DFT results

Formula & Space group & Case & Functional & Remark & Result \\
\hline
hydrogenated amorphous silicon carbonitride (SiCN:H) with 21% H (modelled as Si46N32C26H28) & - & reaction Si-C + HF → Si-F + H-C of one molecule with one Si-C bond, at one 1.91 Å bond picked for a low product, with the attacked Si bonded to 2 N and 2 C, and the leaving C to 1 H and 3 Si at angles of 84°, 114° and 122° to the bond & r²SCAN+rVV10 & barely checked against measurements; the glass is a bond-switching model; this glass's gap and easiest reactions may be those of defects; probably about 0.2 eV too low, to judge by coupled cluster on molecules & transition state energy E$_{TS}$ (referenced to the free gas and pristine glass) 0.64 eV; activation energy E$_a$ from the lowest-energy pre-reaction state at the bond 1.33 eV \\
gaseous Fe(O2CH) & - & name: (formato)iron & r²SCAN-D4//ωB97X-D3(BJ) & the quartet is spin-contaminated, so the true gap may differ much; a ground state's spin is unsure & E$_{elec}$(S = 3/2) − E$_{elec}$(S = 5/2) 0.37 eV \\
GaP (gallium phosphide) & F-43m & shear displacement of 1/6[11-2] across the (111) slip plane, glide-set plane, 2% in-plane biaxial compression & r2SCAN & not checked against measurements & unstable stacking-fault energy, relaxed only along the normal 1554 mJ/m²; position of the unstable stacking fault as a fraction of the slip vector (normal relaxation only) 0.5; maximum restoring stress, relaxation along the plane normal only 23.56 GPa; generalised stacking fault energy at complete slip, with relaxation restricted to the normal direction 30.2 mJ/m² \\
Ge–S hydrolysis (cluster: GeH$_2$(OH)-SGeH$_3$, model for: GeS$_2$, reagent and solvent: water) & - & microsolvated by 3 additional waters, in pure water, associative channel & ωB97M-V/SMD//B3LYP-D4 & this method missed its lab check; rough, as its top isn't a saddle & ΔE‡_elec(gas) contribution to ΔG‡ (25 °C) 83.9 kJ mol⁻¹; contribution of implicit solvation to the free energy of activation at 25 °C -38.3 kJ mol⁻¹; ΔZPE‡ at 25 °C 2.8 kJ mol⁻¹; thermal enthalpy contribution to the Gibbs free energy of activation at 25 °C -2.7 kJ mol⁻¹; −TΔ‡S (25 °C) 49.5 kJ mol⁻¹ \\
polar orthorhombic (Pca21) Hf0.5Zr0.5O2 with Sc on 12.5% of the cation sites and Nb on 12.5% of the cation sites & - & stress-free, one quasi-random Hf12Zr12Sc4Nb4O64 cell & HSE06 on r²SCAN+rVV10 geometries & not checked against measurements & calculated bandgap (counting any defect levels) 4.5 eV \\
wurtzite Al$_{0.75}$Sc$_{0.25}$N containing 8.33 at.% boron relative to total cations & - & (0001)-oriented film at +3% biaxial strain, single Al$_{32}$Sc$_{12}$B$_4$N$_{48}$ special quasirandom structure, lowest unconstrained polarization-switching path found for 48 formula units & r²SCAN+rVV10 & not checked against measurements & ferroelectric switching energy barrier 43.3 meV per formula unit \\
a-In–Ga–Zn–O with cation ratio In:Ga:Zn = 4:1:1 & - & 12 Ga atoms, defect-free, melt-quenched sample 4 & r2SCAN & such values missed their lab check; a learned potential made the glass & mean abs(C_Q) of Ga-71 over all sites 15.9 MHz; average magnitude of C_Q(⁷¹Ga) for the 3 Ga atoms bonded to 4 O 23.7 MHz; average magnitude of C_Q(⁷¹Ga) for the 6 Ga atoms bonded to 5 O 12.2 MHz; average magnitude of C_Q(⁷¹Ga) for the 3 Ga atoms bonded to 6 O 15.7 MHz \\
gas-phase fragmentation of precursor ion Ru(CO)$_4$(OH$_2$)⁺ to product ion Ru(CO)$_4$⁺ and neutral H$_2$O & - & - & ωB97M-V//ωB97X-D3(BJ) & not checked against measurements & dissociation energy at 0 K 0.73 eV \\
H-saturated Si$_{0.5}$Ge$_{0.5}$(100)-(2×1) with one H per dimerized surface atom & - & band of the Mo-Si stretch of Si bonded to two Ge, Mo and Si (mixed with the motion of the slab's own bonds; one mode per cell) at the reacting site after the step Si-H* + MoO2Cl2 → Si-MoO2Cl* + HCl, 1.2 nm² surface cell & r²SCAN+rVV10 & one random arrangement of the alloy; the product may have lower forms & d$_{avg}$ of the bonds involved in the stretching mode 2.538 Å; Cartesian harmonic force constant k coupling the two atoms along their bond 7.6 eV/Å² \\
amorphous SiO$_2$ with 4.1 OH/nm² & - & RuO4 adsorbed on a full inhibitor layer of 1,2,4-triazole (bound by triazole + OH* → C2H2N3* + H2O; 3.4 per nm²), surface cell area 1.45 nm², p = 10 Pa & transition-state theory on HSE06-D3(BJ)//r²SCAN+rVV10 & not checked against measurements; one patch of a glass that a learned potential made; the slab has a lower form; with estimated vibrations & log10 of the equilibrium fractional coverage by the intact molecule at 250 °C, ignoring reactions -7.4 \\
gaseous MoCpMe2 & - & name: (cyclopentadienyl)dimethylmolybdenum & ωB97M-V//ωB97X-D3(BJ) & a ground state's spin is unsure & E$_{elec}$(S = 1/2) − E$_{elec}$(S = 3/2) 0.04 eV \\
gaseous InMe2 & - & - & PBE0-D3(BJ) & - & electric dipole moment 0.25 D; HOMO level -4.88 eV; calculated ΔE$_{HOMO}$-LUMO 2.68 eV; zero point energy 181.3 kJ mol⁻¹; standard entropy S° at 298 K 340 J/(mol K); strongest infrared absorption peak, harmonic wavenumber 467 cm⁻¹ \\
am-Ga$_2$O$_3$ & - & O atom (bonded to 3 Ga at 1.80 to 1.90 Å), defect-free, melt-quenched sample 4 & r²SCAN with semicore states & such values missed their lab check; a learned potential made the glass & C_Q(¹⁷O) 4.89 MHz \\
amorphous In-Ga-O with In:Ga = 1:1 & - & O atom (neighbours Ga at 1.88 Å (which has 4 O), In at 2.03 Å (4 O), In at 2.19 Å (5 O); 2.25 Å from the defect) at an O vacancy (charge +1; the missing O was bonded to 3 In and 1 Ga; nearest metals In at 1.9 Å, In at 2.1 Å, Ga at 2.4 Å, In at 2.6 Å and In at 3.8 Å) & r2SCAN & not checked against measurements; a learned potential made the glass; this form is never the stable one in HSE06 & isotropic component of the ¹⁷O hyperfine tensor -53.5 MHz; oxygen-17 principal hyperfine parameter A of smallest magnitude -44.2 MHz; intermediate-magnitude principal value of the ¹⁷O hyperfine tensor -44.4 MHz; ¹⁷O hyperfine principal value (largest in magnitude) -71.8 MHz \\
a-In–Ga–Zn–O with cation ratio In:Ga:Zn = 5:1:6 & - & O atom (bonded to 1 In and 3 Zn; 3.12 Å from the defect) at an O vacancy holding one H (charge +1; as H on metal; the missing O was bonded to 1 In, 1 Ga and 2 Zn; nearest metals Zn at 1.9 Å, In at 2.0 Å, Ga at 2.9 Å, Zn at 3.5 Å and Zn at 3.6 Å) & r2SCAN & not checked against measurements; a learned potential made the glass; includes a lasting rearrangement of the glass; without the cell's charged background, about 0.2 eV higher per unit of positive charge; with the core hole its sign may differ & initial-state contribution to the O 1s binding energy shift from the average over O atoms in the defect-free film -0.07 eV; initial-state chemical shift of the O 1s XPS binding energy from the same atom's defect-free value -0.04 eV \\
Cl on O's site in amorphous In-Ga-Zn oxide (In:Ga:Zn = 1:3:6) & - & at an O site originally bonded to Ga at 1.82 Å, Ga at 1.83 Å, Zn at 1.98 Å, Fermi level at the conduction band minimum, against ½Cl2 and ½O2 & HSE06 & a learned potential made the glass; not checked against measurements; one site in one model & E$_f$ (q = +1) 3.09 eV \\
Ru(CH$_3$CH(CH$_2$)CH$_3$)Cl(CO)$_3$* dissociation to RuCl(CO)$_3$* and CH$_3$CH(CH$_2$)CH$_3$* on Al-terminated RuAl(100) & - & - & harmonic transition-state theory on r²SCAN+rVV10//rev-vdW-DF2 & the same calculation in rev-vdW-DF2 missed its lab check on barriers & log10(k$_1$/s⁻¹), forward step, T = 200 °C 8.1; log10(k$_1$/s⁻¹), forward step, T = 300 °C 9.1; log10(k$_1$/s⁻¹), forward step, T = 400 °C 9.8; common logarithm of the rate constant of the back reaction in s⁻¹ per site, at 300 °C and unit coverages 2.2 \\
orthorhombic SiP & Cmc21 & - & optB88-vdW//rev-vdW-DF2 & not checked against measurements & E$_{form}$ (from solid Si and black phosphorus) -0.2 eV/atom \\
4H-silicon carbide & - & Cl$_{C}$ defect, 4H polytype, charge 0, spin 1/2, on the hexagonal site of C, about Cs symmetry, nucleus: Cl with 3 Si at 2.20 to 2.51 Å, part of the defect, 2.51 Å from the atom with the most spin & r²SCAN on HSE06 geometries & the isotropic part lacks core polarization; in a test radical the isotropic part was over 25% off the all-electron value & ³⁵Cl isotropic hyperfine coupling constant 40.4 MHz; A$_{aniso}$(³⁵Cl) (A∥ = A$_{iso}$ + 2A_aniso) 2.09 MHz \\
gaseous ZrClBr3 & - & name: tribromochlorozirconium & ωB97X-D3(BJ) & - & r(Zr-Cl) 2.307 Å; center–ligand internuclear distance R(Zr–Br) 2.453 Å; smallest ∠(Br–Zr–Br) 109 degrees; largest Br–Zr–Br bond angle 110 degrees; smallest ∠(Br–Zr–Cl) 109 degrees; ∠(Br–Zr–Cl)_max 110 degrees \\
Y in place of Hf paired with a vacancy of O at the 180° domain wall on (110) in polar orthorhombic (Pca21) HfO2 & - & with the tetragonal pattern reversed and the polar layers in register, charge +1, defect at (0, 0, 0) and (0.25, -0.25, 0.25) of the non-polar parent's cell, 3-fold O site, one defect per 73 Å² of wall, wall moving with oxygen crossing the cation plane & HSE06 on r²SCAN+rVV10 geometries & not checked against measurements; depends on the cell's width; an upper bound; uncorrected for its images' field, which can attract the wall & E$_b$ (wall step through the defect, easier direction) 0.204 eV; activation energy for the domain wall to step through the defect (harder direction) 1.306 eV; E$_a$ for domain-wall motion past the defect (overall, easy direction) 1.478 eV; highest overall energy barrier for domain-wall motion past the defect in the harder direction 1.479 eV \\
Ta (tantalum) & Im-3m & B atoms randomly occupying interstitial sites, N$_{defects}$/N$_{sites}$ = 6.0/100 & LDA on PBEsol geometries & - & density of states at the Fermi level 1.1 states/(eV atom) \\
amorphous Ga-Zn-O with Ga:Zn = 5:1 & - & O atom (bonded to 3 Ga; 2.31 Å from the defect) at interstitial H (charge +1; as a hydroxyl; nearest metals Ga at 2.3 Å, Ga at 2.4 Å, Ga at 2.5 Å, Ga at 2.5 Å and Ga at 3.1 Å) & r2SCAN & such values missed their lab check; a learned potential made the glass & C_Q(¹⁷O) 4.61 MHz; EFG asymmetry parameter η 0.45 \\
Si2N2O & Cmc21 & Cu on Si's site, charge 0, spin 3/2, about C1 symmetry, nucleus: Si with 1 O at 1.62 Å and 3 N at 1.71 to 1.73 Å, 3.16 Å from the atom with the most spin & HSE06 & - & Voronoi spin population of the atom 0.002 electrons; s-orbital spin population in the atom's PAW sphere -0.002 electrons; site-projected net spin of p character (PAW sphere) -0.003 electrons; integrated d spin density inside the atomic PAW sphere 0.004 electrons \\